Simulation summary

At the BEEF-vdW on rev-vdW-DF2 geometries level, an ordered monolayer of the carboxylic acid C13H26O2 (R-COOH → RCOO* + ½ H2, R = dodecyl) on clean Ag(111) (5.56 molecules per nm², 2 per cell) (remark: this kind of calculation missed its lab check; such changes were mostly too negative) shows a change in work function after coating (Δφ) of -0.07 eV.

According to r²SCAN, an isolated 0.69 nm thick (110) slab of PtAl in P213 (12 atomic layers, both faces Al-terminated and cut 0.65 Å above the next Al/Pt layer) (remark: this method missed its lab check on elements' work functions) has a work function Φ of 4.67 eV.

According to binary-encounter-Bethe (BEB) theory on Hartree-Fock orbitals with an ωB97M-V threshold, gaseous SiBr(OMe)2 (name: bromodimethoxosilicon) (remark: not checked against measurements) has an electron-impact TICS at 50 eV of 13.8 Å², an electron-impact TICS at 70 eV of 14.7 Å², an electron-impact TICS at 100 eV of 14.4 Å², an electron-impact TICS at 200 eV of 11.5 Å², an electron-impact TICS at 500 eV of 6.80 Å² and an electron-impact TICS at 1000 eV of 4.13 Å².

At the RPBE level, the Σ3 (112)[1-10] symmetric tilt grain boundary in rock-salt TaC (remark: not checked against measurements) shows a work of separation per unit area of 3.89 J/m^2.

According to LAK on r2SCAN geometries, an O atom (bonded to 3 In and 1 Ga; 2.70 Å from the defect) at interstitial H (charge -1; as a hydroxyl; nearest metals In at 2.6 Å, Ga at 2.8 Å, Ga at 2.8 Å, In at 2.9 Å and Ga at 3.0 Å) in amorphous indium-gallium oxide (3:1 In:Ga) (remark: such values missed their lab check; a learned potential made the glass; it may ionize in a larger cell; metals trap two of the electrons, and in HSE06 such forms are almost never as stable as charge +1; the sign means little, as η is near 1) has a ¹⁷O quadrupole coupling C_Q (eQV_zz/h) of -2.51 MHz.

According to r2SCAN+rVV10, wurtzite GaN with Y on 33.3% of the cation sites ((0001) film at -1% biaxial strain, one quasi-random Ga32Y16N48 cell) has an average volume per cation of 26.24 Å³, an axial ratio c/a of 1.592, a mean wurtzite u value of 0.3848 and a mean in-plane stress (tensile positive) of -2.3 GPa.

At the HSE06 level, HfCoAs in Pnma (r2SCAN structure, axes b < a < c) (remark: its Fermi surface is small, so slight doping could change this greatly) shows a ballistic conductance per unit area across the (001) plane of 0.0258 ×10¹⁵ S/m², a ballistic conductance per unit area across the (100) plane of 0.0244 ×10¹⁵ S/m², a ballistic conductance per unit area across the (010) plane of 0.0414 ×10¹⁵ S/m², a ballistic conductance per unit area across the (110) plane of 0.0381 ×10¹⁵ S/m², a ballistic conductance per unit area across the (101) plane of 0.0275 ×10¹⁵ S/m² and a ballistic conductance per unit area across the (011) plane of 0.0389 ×10¹⁵ S/m².

According to optB88-vdW//r2SCAN+rVV10, the reaction O-H* + Ru(chd)(CO)3 → O-Ru(CO)3(chd·H)* (Ru(chd)(CO)3 = tricarbonyl(1,3-cyclohexadiene)ruthenium) on amorphous MoO3 with 4.1 OH per nm² (a model of molybdenum's native oxide) (1.46 nm² cell) (remark: r2SCAN+rVV10 missed its lab check on barriers; an electron probably moves on adsorption; one patch of a glass that a learned potential made) has an ETS − EIS, with the adsorbed state as initial state (IS) of 1.07 eV.

At the r²SCAN level, MgO in Fm-3m (in shear on (111) along [-1-12], other stresses relaxed) shows a lowest phonon frequency at 14% shear strain (small-supercell wavevectors, translational modes excluded, negative if imaginary) of 2.70 THz.

According to harmonic transition-state theory on optB88-vdW//rev-vdW-DF2, CH3NH2(a) → CH2NH2(a) + H(a) on NiAl(110)-Al/Ni (remark: the same calculation in rev-vdW-DF2 missed its lab check on barriers) has a log10 kf(200 °C) in s⁻¹ of -2.4, a log10 kf(300 °C) in s⁻¹ of 0.2, a log10 kf(400 °C) in s⁻¹ of 2.0, a log10 of the reverse rate coefficient in s⁻¹ per surface site at 300 °C, for unit coverages of the reacting species of 5.9 and a log10 of the reaction probability per gas-surface collision at 300 °C of -7.3.

At the rev-vdW-DF2 level, surface-bound HCOO on the (0001) facet of ruthenium (1.02 nm² cell) (remark: lies above a mixture of thinner and denser layers in rev-vdW-DF2) shows a mean energy of formation per adspecies at a surface density of 2.9 nm⁻², relative to H2O(g), CH4(g) and H2(g) of 0.58 eV and a mean energy of formation per adspecies at a surface density of 3.9 nm⁻², relative to H2O(g), CH4(g) and H2(g) of 0.57 eV.

According to LAK on r2SCAN geometries, an In atom (bonded to 6 O; 3.94 Å from the defect) at an O vacancy (charge +2; the missing O was bonded to 1 In, 1 Ga and 1 Zn; nearest metals Zn at 2.0 Å, In at 2.3 Å, Ga at 2.5 Å, Zn at 3.1 Å and In at 3.3 Å) in amorphous phase of InGaZnO4 (270 K/ps quench) (remark: such values missed their lab check, which had only other elements; a learned potential made the glass) has a ¹¹⁵In nuclear quadrupole coupling constant (C_Q) of 146 MHz.

According to PBEsol, wurtzite GaN containing 16.7 at.% indium relative to total cations (stress-free, one quasi-random Ga40In8N48 cell, single domain) (remark: not checked against measurements) has an elastic stiffness C11 of 314 GPa, an elastic stiffness C12 of 124 GPa, an elastic stiffness C13 of 94 GPa, an elastic stiffness C33 of 344 GPa and an elastic stiffness C44 of 82 GPa.

At the RPBE//r2SCAN+rVV10 level, Mo(110), with half a layer of O in threefold hollows (2×1), after adsorbing 14.3 F per nm² (1.12 nm² cell) (remark: a rebuilt layer, which a real surface needn't reach; r2SCAN+rVV10 missed its lab check on level shifts) shows a WF of 6.36 eV and a work function shift with respect to the unmodified surface of 1.46 eV.

At the PBEsol on HSE06 geometries level, a tungsten interstitial (W(i)) in monoclinic hafnia in P21/c (charge +3, spin 1/2, about C1 symmetry, nucleus: O with 1 W at 2.03 Å and 3 Hf at 2.14 to 2.22 Å, 2.03 Å from the atom with the most spin) shows a ¹⁷O A_iso of 0.66 MHz, an anisotropic ¹⁷O hyperfine coupling constant b (A∥ = a + 2b) of -4.20 MHz, a ¹⁷O quadrupolar coupling constant CQ of -2.47 MHz and a net spin within the atom's Voronoi cell of 0.038 electrons.

At the transition-state theory on HSE06-D3(BJ)//r2SCAN+rVV10 level, the reaction [C4H9S]* + HfCl4 → Cl* + [C4H9S]HfCl3 at a full inhibitor layer of butanethiol (bound by BuSH + OH* → C4H9S* + H2O; 5.7 per nm²), less one molecule per cell, on wurtzite CoO(0001) with 5.7 bridging OH per nm² (a model of cobalt's native oxide) (1.40 nm² cell, gas at 10 Pa) (remark: not checked against measurements; from a constrained structure, not a true saddle; the constraint may raise the top; the products lie above the transition state; with estimated vibrations) shows a common logarithm of the net per-site reaction rate in s⁻¹ at 150 °C, competition from other reactions ignored of -6.8, a common logarithm of the net per-site reaction rate in s⁻¹ at 250 °C, competition from other reactions ignored of -4.0 and a common logarithm of the net per-site reaction rate in s⁻¹ at 350 °C, competition from other reactions ignored of -2.6.

At the optB88-vdW//rev-vdW-DF2 level, AlHCl2* → AlCl2* + H* on Ni(111) (remark: the same calculation in rev-vdW-DF2 missed its lab check; the saddle is mainly another motion than the bond's breaking) shows an intrinsic activation energy of the surface step, from the adsorbed reactant of 0.17 eV and an ETS relative to the gas-phase reactant of -1.56 eV.

According to ωB97M-V//ωB97X-D3(BJ), gaseous CF3CH2 (name: 2,2,2-trifluoroethyl radical) (remark: not checked against measurements) has a vertical ionization energy of 10.63 eV, an adiabatic IE with rearrangement upon ionization of 8.87 eV, an EA_v of 1.01 eV and a first VDE of the corresponding monoanion of 2.08 eV.

According to LDA on r2SCAN+rVV10 geometries, the 180° domain wall on (10-10) in wurtzite CuI (the zigzag inversion boundary IDB*, at -3% biaxial strain across the polar axis) (remark: not checked against measurements; sensitive to the k-mesh; a lower form on the path isn't counted) has a domain wall energy of -107.2 mJ/m².

At the ωB97M-V//ωB97X-D3(BJ) level, the gas-phase oxidative addition Ir(MeCp) + SiH4 → IrH(MeCp)(SiH3) (remark: this method missed its lab check on transition metals' reaction enthalpies; strong spin-orbit coupling is left out) shows a 298 K reaction enthalpy of -301.4 kJ mol⁻¹, a ΔrG(100 °C, 1 bar) of -243.3 kJ mol⁻¹, a ΔrG(200 °C, 1 bar) of -227.4 kJ mol⁻¹, a ΔrG(300 °C, 1 bar) of -211.5 kJ mol⁻¹ and a ΔrG(400 °C, 1 bar) of -195.9 kJ mol⁻¹.

At the transition-state theory on rev-vdW-DF2//r2SCAN+rVV10 level, the reaction O-H* + butanal → O-(butanal·H)* on TiN(111), with a full layer of O in the places of the next N, and H on one O in three (0.93 nm² cell, gas at 10 Pa) (remark: this method missed its lab check on sticking probabilities; the product can fall back, so it assumes a further step that takes 1 s) shows a common logarithm of the net per-site reaction rate in s⁻¹ at 150 °C, competition from other reactions ignored of -7.9, a common logarithm of the net per-site reaction rate in s⁻¹ at 250 °C, competition from other reactions ignored of -9.2, a common logarithm of the net per-site reaction rate in s⁻¹ at 350 °C, competition from other reactions ignored of -10.1 and a common logarithm of the net per-site reaction rate in s⁻¹ at 450 °C, competition from other reactions ignored of -10.8.

According to harmonic transition-state theory on r2SCAN+rVV10//rev-vdW-DF2, the reaction WOF3* → WF3* + O* on Si-terminated tetragonal WSi2(112) (remark: the same calculation in rev-vdW-DF2 missed its lab check on barriers; a much lower path may exist) has a log10 kf(200 °C) in s⁻¹ of -3.0, a log10 kf(300 °C) in s⁻¹ of -0.3 and a log10 kf(400 °C) in s⁻¹ of 1.7.

At the PBEsol + non-self-consistent spin-orbit coupling on rescaled r2SCAN geometries level, an isolated 1.77 nm thick (111) slab of ruthenium monosilicide (RuSi) in Pm-3m (21 atomic layers, both faces Si-terminated, 300 K, current along [10-1]) (remark: not checked against measurements) shows a width-normalised ballistic conductance for a chemical potential shift of -0.2 eV of 10.8 G₀/nm, a width-normalised ballistic conductance for a chemical potential shift of -0.1 eV of 10.1 G₀/nm, a width-normalised ballistic conductance for a chemical potential shift of +0.1 eV of 9.37 G₀/nm and a width-normalised ballistic conductance for a chemical potential shift of +0.2 eV of 8.15 G₀/nm.

At the RPBE//r2SCAN+rVV10 level, the reaction Sn* + 4 F* + 4 SiCl4(g) → Sn vacancy + SnCl4(g) + 4 SiFCl3(g) at a top Sn atom (originally bonded to 5 O and 1 F) on fluorinated rutile SnO2(110), with 9.3 F per nm² (1.29 nm² cell) (remark: r2SCAN+rVV10 missed its lab check on which materials etch; sensitive to the slab's thickness; the last uptake includes an O atom's return to its site) shows a net reaction energy per atom removed of -0.54 eV.